Calculated properties

Crystal	Symmetry	Theory	Result
CdI2-type manganese(II) iodide	-	r2SCAN+U+rVV10	mean atoms-in-molecules (AIM) charge on Mn 1.21 e; mean atoms-in-molecules (AIM) charge on I -0.61 e
tetragonal Sr₅In₂Sn	I4/mcm, #140	r2SCAN meta-GGA	mean atoms-in-molecules (AIM) charge on Sr 1.26 e; mean atoms-in-molecules (AIM) charge on In -1.81 e; mean atoms-in-molecules (AIM) charge on Sn -2.66 e
tetragonal Sr₂CuAgN	P4/mmm, #123	r2SCAN meta-GGA	mean atoms-in-molecules (AIM) charge on Sr 1.33 e; mean atoms-in-molecules (AIM) charge on Cu 0.11 e; mean atoms-in-molecules (AIM) charge on Ag -1.17 e; mean atoms-in-molecules (AIM) charge on N -1.61 e
monoclinic BaTeSe₃	P2₁/c, #14	r2SCAN+rVV10	mean atoms-in-molecules (AIM) charge on Ba 1.46 e; mean atoms-in-molecules (AIM) charge on Te 0.63 e; mean atoms-in-molecules (AIM) charge on Se -0.70 e
Ca2Pd4Sb3	Cmce	r2SCAN meta-GGA	mean atoms-in-molecules (AIM) charge on Ca 1.41 e; mean atoms-in-molecules (AIM) charge on Pd -0.66 e; mean atoms-in-molecules (AIM) charge on Sb -0.07 e
tetragonal Ba₂RhH₅	I4mm, #107	r2SCAN meta-GGA	mean atoms-in-molecules (AIM) charge on Ba 1.40 e; mean atoms-in-molecules (AIM) charge on Rh -0.39 e; mean atoms-in-molecules (AIM) charge on H -0.48 e
La3PdC	C2/m	r2SCAN meta-GGA	mean atoms-in-molecules (AIM) charge on La 1.18 e; mean atoms-in-molecules (AIM) charge on Pd -1.56 e; mean atoms-in-molecules (AIM) charge on C -1.99 e
trigonal Sr₃Al₂TiO₉	P3̄m1, #164	r2SCAN meta-GGA	mean atoms-in-molecules (AIM) charge on Sr 1.62 e; mean atoms-in-molecules (AIM) charge on Al 2.60 e; mean atoms-in-molecules (AIM) charge on Ti 2.33 e; mean atoms-in-molecules (AIM) charge on O -1.38 e